First-principles data

MgPd6Si4 [P-6m2, no. 187]
functional: r²SCAN
number of 4d electrons per palladium atom in filled states: 9.3
centroid of the occupied Pd 4d PDOS (EF = 0): -4.26 eV
number of 3p electrons per silicon atom in filled states: 2.9
centroid of the occupied Si 3p PDOS (EF = 0): -4.38 eV